Hf₅Rh₃ (#123)
functional: DFT (r2SCAN)
formation energy from the elements: -0.71 eV atom⁻¹

HgCdSeS (#160)
functional: derived from HSE06, and from the study of doping limits (r2SCAN+rVV10, against HSE06's band edges)
energy difference between the n-type and p-type doping limits: 1.58 eV